Computed values

Crystal, Case, Method, Remark, Result
Si(110)–SiO2 interface, O atom (bonded to 2 Si at 1.61 Å with an angle of 142°; 4.1 Å from the defect's centre; 3.6 Å into the amorphous SiO2 from the interface) at a Si dangling bond (backed by three O) (charge 0; spin moment 1 μB; 4.3 Å into the amorphous SiO2 from the interface) in a stack, HSE, one small model of the interface, IAO partial charge on O in the ground state -0.91 e
t-ZrO2 (space group P42/nmc) co-doped with 3.12% La and 3.12% Ga on cation sites plus 1.56% compensating V_O per O site, "fully relaxed Zr30LaGaO63 supercell, one special quasi-random structure", GGA-PBEsol, the same calculation in r2SCAN+rVV10 missed its lab check, "εr^S (static, mean) 46.1; smallest principal value of εr^S (static) 23.0; second-largest principal static permittivity at constant strain 51.9; largest principal static dielectric constant at fixed strain 63.5"